the gas-phase reaction HfI4 + C6H5OH → Hf(OC6H5)I3 + HI (second reactant: a molecular model of a phenolic hydroxyl; surface modeled: an oxidised carbon mask, or a resist) was studied in transition-state theory with Eckart tunneling on ωB97M-V//ωB97X-D3(BJ) (remark: not checked against measurements), where its log10 of the high-pressure-limit rate constant (cm³ molecule⁻¹ s⁻¹) at 100 °C equals -15.8, its log10 of the high-pressure-limit rate constant (cm³ molecule⁻¹ s⁻¹) at 200 °C equals -15.6, its log10 of the high-pressure-limit rate constant (cm³ molecule⁻¹ s⁻¹) at 300 °C equals -15.4 and its log10 of the high-pressure-limit rate constant (cm³ molecule⁻¹ s⁻¹) at 400 °C equals -15.2. Within r2SCAN on r2SCAN+rVV10 geometries, a surface N atom (bonded to 2 H and Si, and to Si of the adsorbate; donating an H bond to N; level with the adsorbate-free surface's top heavy atom) beside intact adsorbed SiH2 on β-Si3N4(0001) with 6.0 NH2 and 6.0 NH per nm² (coverage 0.67 per nm²) is found to have an atoms-in-molecules (AIM) charge on N in the ground state of -1.73 e and a Bader charge of N with the core hole (hole charge included) of -1.52 e. Within RPBE on rescaled r2SCAN geometries, a freestanding 0.42 nm thick membrane with (110) surface orientation, made of RuAl in No. 221 (number of atomic layers N = 2) is found to have a density of states at the Fermi level of 0.953 states/(eV atom). the reaction Al(CH3CH(CH2)CH3)2(EtCp)* → Al(CH3CH(CH2)CH3)2* + (EtCp)* on Al/Co-terminated CoAl(110) was studied in harmonic transition-state theory on optB88-vdW//rev-vdW-DF2 (remark: the same calculation in rev-vdW-DF2 missed its lab check on barriers; the program warned about an electronic state), where its decadic logarithm of the forward rate coefficient in s⁻¹ at 200 °C equals 8.1, its decadic logarithm of the forward rate coefficient in s⁻¹ at 300 °C equals 9.0 and its decadic logarithm of the forward rate coefficient in s⁻¹ at 400 °C equals 9.7. a 6-atom Ir cluster on α-cristobalite SiO2(101) with 4.9 Cl per nm² (lowest form found, unreacted with the surface) was studied in r2SCAN+rVV10 (remark: this method missed its lab check; may include a change of the surface itself; rests on an intact structure that is metastable against reacting with the surface), where its energy cost of splitting off one atom as an isolated adatom equals 2.88 eV. Within r²SCAN, F trapped at a vacancy of Ta in TaN in P-6m2 (F next to 2 Ta and 4 N, including the vacancy's formation, F taken from HF with release of H2, removed Ta referred to the pure element) (remark: not checked against measurements) is found to have an E$_{sol}$ (no ZPE) of 3.91 eV and a solution energy E$_{sol}$ including zero-point energy of 3.89 eV. Within r2SCAN ΔSCF, O$_{\mathrm{i}}$ in diamond cubic Si in No. 227 (charge 0, atom: Si with 4 Si at 2.32 to 2.36 Å, 3.0 Å from the defect) (remark: such values missed their lab check; one k-point can split like atoms by about 0.3 eV; the frozen core may make Si's shifts 10 to 20% too large) is found to have a Si 2p core-electron binding energy shift (ΔCEBE) relative to the pristine lattice of -0.19 eV, an initial-state Si 2p binding-energy shift with respect to the pristine crystal of -0.20 eV and a ΔE$_{B}$(Si 2p) due to final-state effects (vs. the pristine host) of 0.01 eV. the monoclinic P21/c phase of ZrO$_{2}$ with 3.12 cat.% Sn and an uncompensated O-vacancy site fraction of 1.56% (relaxed lattice parameters and positions (zero stress), one Zr$_{31}$SnO$_{63}$ SQS, no configurational averaging) was studied in r2SCAN+rVV10, where its mean Z* of Sn equals 3.44 e, its mean Z* of Zr equals 5.32 e and its mean Z* of O equals -2.67 e. Within r2SCAN on HSE06 geometries, Ti on Si's site in 4H-SiC in P63mc (4H polytype, charge -1, spin 1/2, on the quasi-cubic site of Si, about C1 symmetry, nucleus: C with 3 Si at 1.84 to 1.85 Å and 1 Ti at 2.12 Å, 2.12 Å from the atom with the most spin) (remark: not fully relaxed; sensitive to the k-mesh; in a test radical the isotropic part was over 25% off the all-electron value) is found to have a ¹³C isotropic hyperfine parameter a$_{iso}$ of -12.0 MHz and an anisotropic ¹³C HFC A$_{aniso}$ (A∥ = A$_{iso}$ + 2A_aniso) of -0.74 MHz. Within PBE0-D3(BJ)//ωB97X-D3(BJ), the reaction SnI$_{4}$(g) + e⁻ → SnI$_{3}$(g) + I⁻(g) (remark: not checked against measurements) is found to have a thermochemical threshold E$_{th}$(0 K) of -0.71 eV. lithium- and phosphorus-codoped wurtzite AlN, with 8.33% and 8.33% of cation sites occupied, respectively (relaxed lattice parameters and positions (zero stress), one Al$_{40}$Li$_{4}$P$_{4}$N$_{48}$ SQS, no configurational averaging) was studied in r2SCAN+rVV10 (remark: this method missed its lab check), where its kt² equals 5.2 %. Within a collision-limit estimate on CCSD(T)//PBE0-D3(BJ), the gas-phase reaction SiH3(CH2Ph) → SiH3 + CH2Ph (remark: not checked against measurements) is found to have a log10 of an upper bound on the high-pressure rate constant in s⁻¹ at 200 °C of -15.9, a log10 of an upper bound on the high-pressure rate constant in s⁻¹ at 300 °C of -9.9 and a log10 of an upper bound on the high-pressure rate constant in s⁻¹ at 400 °C of -5.6. rock salt Al0.83Sc0.17N with Gd on 16.7% of the cation sites (stress-free, one quasi-random Al32Sc8Gd8N48 cell) was studied in DFT-LDA (remark: the same calculation in HSE06 missed its lab check; 4f levels left out), where its computed band gap (counting any defect levels) equals 0.9 eV. Within RPBE//rev-vdW-DF2, the decomposition of adsorbed Si$_{3}$H$_{8}$ to adsorbed SiH$_{3}$SiHSiH$_{3}$ and adsorbed H on silicon-terminated tetragonal MoSi$_{2}$(112) with 16.9 extra silicon atoms preadsorbed per square nanometer (lateral cell area: 1.24 nm²) (remark: not checked against measurements; the surface itself rearranges; the layer rearranges into a lower form than its reference; the layer has a lower arrangement that the search missed) is found to have a reaction energy for separately adsorbed reactants and products of -1.26 eV. Within ωB97M-V//r2SCAN+rVV10, dimethylbis(methylcyclopentadienyl)hafnium adsorbed on a full inhibitor layer of (dimethylamino)trimethylsilane (bound by SiMe3(NMe2) + H* → SiC3H9* + C2H7N; 2.5 per nm²), less one molecule per cell, on amorphous HfO2 with 6.7 OH per nm² (1.19 nm² cell) (remark: not checked against measurements; one patch of a glass that a learned potential made) is found to have an adsorption energy for molecular (undissociated) adsorption, negative if favorable of -1.24 eV. Within HSE06 on r2SCAN geometries, an O atom (bonded to 1 In, 1 Ga and 1 Zn; 3.24 Å from the defect) at an O vacancy holding one H (charge -1; as H on metal; the missing O was bonded to 1 In, 1 Ga and 1 Zn; nearest metals Zn at 1.8 Å, In at 1.8 Å, In at 2.8 Å, In at 2.9 Å and Ga at 3.1 Å) in a-In–Ga–Zn–O with cation ratio In:Ga:Zn = 4:2:3 (remark: such values missed their lab check; a learned potential made the glass; metals trap two of the electrons, and in HSE06 such forms are almost never as stable as charge +1) is found to have a ¹⁷O C_Q of 4.15 MHz.